* Si on C's site near the interface of nitrided SiO2 on the polar faces of 4H-SiC, 3.1 Å into the 4H-SiC from interface 2, the C face, (000-1), of 4H-SiC against nitrided SiO2, at a site bonded to 4 Si: TASK (remark: one site in one model; the same calculation in HSE06 missed its lab check) Et − Ev (0/-2), 4H-SiC 2.02 eV